Calculated properties

| crystal | symmetry | theory | bulk-normalised phonon thermal conductivity κph/κph,bulk at grain size d = 50 nm and T = 300 K (r2SCAN) [%] |
|---|---|---|---|
| Sc4C3 (scandium carbide) | I-43d, no. 220 | DFT (r2SCAN) | 68.7 |